First-principles data

Y5CuTe4 (I4/m) was studied in r²SCAN+rVV10, where its heat of formation equals -1.3 eV/atom.

rhombohedral In16Ca8O31Te (R3m) (non-spin-polarized) was studied in r²SCANh, where its volumetric mass density equals 5.71 g/cm³.

tetragonal CrCaF4 (I4/mcm) was studied in r2SCAN, where its average volume per atom equals 13 Å³/atom.

The (01-12) surface plane of rhombohedral BiPbZnAs (R3m) was studied in RPBE (remark: perhaps lowered by a distortion), where its specific surface energy equals 0.1 J m⁻².

Within r²SCAN+rVV10, the (101) surface plane of tetragonal TiRb2Br4F2 (I4/mmm) (remark: the crystal distorts in a learned potential) is found to have an electron affinity χ from a semilocal functional of 4.70 eV and an ionization energy (IE) calculated with a semilocal XC functional of 6.48 eV.

Ni10SnGeO8(BO3)4 (P21/m) was studied in r²SCAN+U, where its heat of formation equals -1.8 eV/atom.

Within the study of doping limits (r²SCAN, against HSE06's band edges), orthorhombic SnTi2PbO6 (Amm2) is found to have an n-type doping limit below the conduction band minimum of 0.78 eV.

The (110) surface plane of tetragonal ordered Mg0.75Zn0.25Te (I-42m) was studied in r²SCAN+rVV10, where its ionization energy (IE) calculated with a semilocal XC functional equals 5.95 eV and its electron affinity χ from a semilocal functional equals 3.29 eV.

Within r²SCANh, orthorhombic Mo8Ga15AsO48 (Fmm2) (remark: the magnetic order is undecided) is found to have a maximum local magnetic moment of 0.51 μB and a μ_0M_s of 0.00 T.

Within r²SCAN+U, rhombohedral MnZn2GeO6 (R3) is found to have a shear modulus of elasticity of 63 GPa and a modulus of elasticity of 171 GPa.

orthorhombic ZnY2Ge3 (Pnma) was studied in r2SCAN, where its bulk modulus B equals 80 GPa.

Within r2SCAN, interstitial C in Ta11V4 (P42/mnm) is found to have a C–host binding energy for a single guest atom of 0.53 eV, a volume change on inserting one C atom of 6.1 Å3 and a change in total magnetization of the cell upon insertion of one C atom of 0.00 μB.

The (100) surface plane of monoclinic RhRu4FeTi2B2 (P2/m) was studied in r2SCAN, where its specific surface energy equals 2.7 J m⁻².

Within r²SCAN+rVV10, monoclinic Sr2GeTe2S2 (P21/m) is found to have a heat of formation of -1.4 eV/atom.

Within r2SCAN, Pb2HfF8 (C2/m) is found to have a bulk modulus B of 47 GPa.

A neutral Se vacancy in Cu2BeGeSe4 (I-4) was studied in r2SCAN, where its change in total cell magnetization due to one vacancy equals 0.00 μB.